Calculated properties

At the r2SCAN+D3(BJ) level, the (0001) facet of Ga₂Li₃ (R3̄m) (4.6 Å film) shows a work function of 2.75 eV.

According to PBE, the (110) facet of Ru₂HfSc (P4/mmm) (9.1 Å film) has a work function of 4.18 eV.